Calculated properties

The (100) surface of Hf2Co2Au in P4/mbm (d_slab = 6.9 Å) was studied in HLE17, where its workfunction equals 4.05 eV.